| Crystal | Case | Method | Remark | Result |
|---|---|---|---|---|
| non-crystalline In-Zn oxide of metal composition In:Zn = 1:5 | Zn atom (neighbours O at 1.96, 2.00, 2.02 and 2.02 Å; nearest metal Zn at 3.07 Å), defect-free, melt-quenched sample 6 | r2SCAN | not checked against measurements; a learned potential made the glass | initial-state ΔBE(Zn 1s) vs. the Zn mean in the defect-free film -0.19 eV |
| non-crystalline Ga-Zn oxide of metal composition Ga:Zn = 2:1 | Zn atom (bonded to 4 O; 3.85 Å from the defect) at an O vacancy (charge 0; the missing O was bonded to 3 Ga; nearest metals Ga at 1.4 Å, Ga at 1.5 Å, Ga at 2.8 Å, Ga at 3.4 Å and Ga at 3.6 Å) | r2SCAN | not checked against measurements; a learned potential made the glass; includes a lasting rearrangement of the glass; with the core hole its sign may differ | initial-state ΔBE(Zn 1s) vs. the Zn mean in the defect-free film 0.37 eV; initial-state Zn 1s core-level shift (CLS) from the same atom's binding energy in the pristine structure 0.10 eV |
| non-crystalline In-Zn oxide of metal composition In:Zn = 2:1 | Zn atom (bonded to 4 O; 2.03 Å from the defect) at an O vacancy (charge +2; the missing O was bonded to 2 In and 2 Zn; nearest metals Zn at 2.0 Å, In at 2.2 Å, Zn at 2.3 Å, In at 2.4 Å and In at 3.6 Å) | r2SCAN | not checked against measurements; a learned potential made the glass; includes a lasting rearrangement of the glass; without the cell's charged background, about 0.2 eV higher per unit of positive charge; with the core hole its sign may differ | initial-state ΔBE(Zn 1s) vs. the Zn mean in the defect-free film 0.28 eV; initial-state Zn 1s core-level shift (CLS) from the same atom's binding energy in the pristine structure 0.13 eV |
| non-crystalline Ga-Zn oxide of metal composition Ga:Zn = 1:5 | Zn atom (neighbours O at 1.92, 2.00 and 2.09 Å; H at 1.67 Å; nearest metal Zn at 2.87 Å; 1.67 Å from the defect) at an O vacancy holding two H (charge +2; as one H on metal and a hydroxyl; the missing O was bonded to 4 Zn; nearest metals Zn at 1.9 Å, Zn at 1.9 Å, Zn at 2.3 Å, Zn at 2.9 Å and Zn at 3.1 Å) | r2SCAN | not checked against measurements; a learned potential made the glass; without the cell's charged background, about 0.2 eV higher per unit of positive charge; with the core hole its sign may differ | initial-state ΔBE(Zn 1s) vs. the Zn mean in the defect-free film 1.28 eV; initial-state Zn 1s core-level shift (CLS) from the same atom's binding energy in the pristine structure 0.86 eV |
| non-crystalline In-Zn oxide of metal composition In:Zn = 1:2 | Zn atom (bonded to 5 O; 3.60 Å from the defect) at interstitial H (charge -1; as H on metal; nearest metals Zn at 1.6 Å, In at 2.2 Å, Zn at 2.4 Å, Zn at 3.1 Å and In at 3.3 Å) | r2SCAN | not checked against measurements; a learned potential made the glass; usually not the lowest form at this charge; without the cell's charged background, about 0.2 eV higher per unit of positive charge; with the core hole its sign may differ | initial-state ΔBE(Zn 1s) vs. the Zn mean in the defect-free film -0.16 eV; initial-state Zn 1s core-level shift (CLS) from the same atom's binding energy in the pristine structure -0.09 eV |